Within r2SCAN meta-GGA, Ga5Ta2 [P4/mbm] is found to have a volume of 17 Å³ per atom.
a (110)-oriented CoFeB surface [Fmmm] was studied in r2SCAN meta-GGA, where its work function equals 4.2 eV.
Within r2SCAN meta-GGA, MgAs2 [I4122] is found to have a formation energy of -0.4 eV per atom.
Within r2SCAN meta-GGA, Co13Cu3 [Amm2] is found to have a shear modulus of 74 GPa and a Young's modulus of 197 GPa.